Task: estimate the HSEsol result for CuP2 [P21/c].
Answer: ΔEf -0.2 eV atom⁻¹
As measured, it has a formation enthalpy of -29 kcal/mol (298 K).

Q: What does optB86b-vdW give for full-Heusler Pd2MnSn?
A: The ΔEf is -0.4 eV atom⁻¹.